DFT results

hexagonal CoSnO2 [P6_3/mmc, No. 194], lattice parameters set to CrSnO2 values by PET-OMat-S (machine-learned potential) => lowest optical phonon frequency at Γ (imaginary shown as negative) 23.56 cm⁻¹
NiAs-type RhBi [P63/mmc] by vdW-DF => lowest optical phonon frequency at Γ (imaginary shown as negative) 93.91 cm⁻¹
MgSe2 [Pnnm] by PBEsol => lowest optical phonon frequency at Γ (imaginary shown as negative) 42.08 cm⁻¹, average lattice thermal conductivity at 300 K 4.855 W/m·K, average κL at 300 K (isotopically pure) 5.009 W/m·K
NiTe [R-3m] by r²SCAN+D3(BJ) => lowest optical phonon frequency at Γ (imaginary shown as negative) 81.37 cm⁻¹
rhombohedral CsTlBa2Br6 [R3, No. 146] by PET-OMat-S (machine-learned potential) => lowest optical phonon frequency at Γ (imaginary shown as negative) 32.85 cm⁻¹
monoclinic KPS [P2_1/m, No. 11] by PBEsol => lowest optical phonon frequency at Γ (imaginary shown as negative) -149.1 cm⁻¹
tetragonal CdPbS2 [P4/mmm, No. 123] by optB88-vdW => lowest optical phonon frequency at Γ (imaginary shown as negative) 16.33 cm⁻¹
PbCdSe2 [R3m], on the lattice of HgCdSe2 by PBEsol => lowest optical phonon frequency at Γ (imaginary shown as negative) -39.82 cm⁻¹
tetragonal SrHfPd2 [P4/mmm, No. 123] by SevenNet-l3i5 (machine-learned potential) => lowest optical phonon frequency at Γ (imaginary shown as negative) 40.73 cm⁻¹
Nb3V2Cr [Cmmm], +1.2% biaxial strain in the (001) plane by PBEsol => lowest optical phonon frequency at Γ (imaginary shown as negative) 118.7 cm⁻¹
3R-NbSe2 by optB88-vdW => lowest optical phonon frequency at Γ (imaginary shown as negative) 124.6 cm⁻¹
monoclinic ordered PdTeI0.5Br1.5 [Pm, No. 6] by rVV10 => lowest optical phonon frequency at Γ (imaginary shown as negative) -33.61 cm⁻¹
orthorhombic Be2PN3 [Cmc2_1, No. 36] by PBEsol => lowest optical phonon frequency at Γ (imaginary shown as negative) 315.4 cm⁻¹, orientationally averaged electronic relative permittivity εr,∞ 4.676, n∞ (orientational average) 2.162
Sb4Se4TeS [P2/m], -1.5% biaxial strain in the (001) plane, other dimensions held by rVV10 (remark: doubtful: differences from other cells or methods may come from unequal k-meshes, smearings or other settings) => lowest optical phonon frequency at Γ (imaginary shown as negative) 20.16 cm⁻¹
rhombohedral SrNiAuCd [R3m, No. 160], biaxially strained by +4.5% in the (11-20) plane, cell otherwise fixed by r2SCAN => lowest optical phonon frequency at Γ (imaginary shown as negative) 55.98 cm⁻¹
trigonal LaSc2LuO6 [P3m1, No. 156] by MACE-MPA-0 (machine-learned potential) => lowest optical phonon frequency at Γ (imaginary shown as negative) 63.81 cm⁻¹
monoclinic ordered Na0.5Rb0.5LaTe2 [P2/m, No. 10] by PBEsol => lowest optical phonon frequency at Γ (imaginary shown as negative) 39.44 cm⁻¹, orientationally averaged electronic relative permittivity εr,∞ 6.707, n∞ (orientational average) 2.590
Mg2LaZn4 [I4/mmm] by PBEsol => lowest optical phonon frequency at Γ (imaginary shown as negative) 60.50 cm⁻¹
CrAs2 [C2/m], +4.5% uniaxial strain along [001] by r2SCAN => lowest optical phonon frequency at Γ (imaginary shown as negative) 126.6 cm⁻¹
hexagonal V4AuC2S [P-6m2, No. 187] by PBEsol => lowest optical phonon frequency at Γ (imaginary shown as negative) 79.20 cm⁻¹, phonon-induced electrical resistivity parallel to the basal plane at 300 K 34.54 micro-ohm cm, 300 K lattice-scattering resistivity along c 61.92 micro-ohm cm, electron-phonon interaction constant lambda 0.514, electronic mean free path at T = 300 K 3.340 nm
tetragonal Zr2SiPTe2 [P-4m2, No. 115] by rVV10 => lowest optical phonon frequency at Γ (imaginary shown as negative) 61.22 cm⁻¹
CdCN2 [I-42d] by HSE06 => lowest optical phonon frequency at Γ (imaginary shown as negative) 32.98 cm⁻¹
La2AlSi [Pmc21] by PBEsol => lowest optical phonon frequency at Γ (imaginary shown as negative) 63.39 cm⁻¹, electron-phonon interaction constant lambda 0.509, electronic mean free path at T = 300 K 2.301 nm
Mg4SSe2Te [C2/m] by PET-OMAD-S (machine-learned potential) => lowest optical phonon frequency at Γ (imaginary shown as negative) 77.84 cm⁻¹